Calculated properties

Compound  Space group  Method  Formation energy [eV/atom]
RaSr<sub>3</sub>Ti<sub>4</sub>O<sub>12</sub>  Im-3m, No. 229  r2SCAN+rVV10  -3.47
HgZn<sub>7</sub>Ge<sub>8</sub>Te<sub>8</sub>O<sub>48</sub>  P312, No. 149  r2SCANh  -1.40
Zn2TeS  Pna21  r2SCAN+rVV10  -0.72
Nb<sub>6</sub>V<sub>7</sub>  R-3m, No. 166  r2SCAN  -0.02
Ti<sub>2</sub>MoAu  P4/mmm, No. 123  r2SCAN  -0.37
Li<sub>4</sub>GaF<sub>7</sub>  P-1, No. 2  r2SCAN+rVV10  -3.11
La<sub>4</sub>Pd<sub>3</sub>Sn  Pmm2, No. 25  BEEF-vdW  -0.78
Sc<sub>7</sub>ZrMo<sub>12</sub>O<sub>48</sub>  P1, No. 1  r2SCAN  -2.65
FeCoGe4  Cmmm  r2SCAN  0.11
LaHf<sub>3</sub>N<sub>5</sub>  Cmcm, No. 63  r2SCAN  -1.89
Co<sub>2</sub>SbO<sub>6</sub>  P-31m, No. 162  r2SCAN+rVV10  -1.36
ordered GaSb<sub>0.25</sub>P<sub>0.75</sub>  I-42m, No. 121  r2SCAN+rVV10  -0.40
Mn<sub>6</sub>AlGe  P4/mmm, No. 123  r2SCAN  -0.17
Ba3PtGa2  C2/c  r2SCAN  -0.63
ZrTa2N  P4/nmm  r2SCAN  -0.97
Ruddlesden-Popper Sr<sub>3</sub>Hf<sub>2</sub>O<sub>7</sub>  Cmc2<sub>1</sub>, No. 36  r2SCAN  -3.53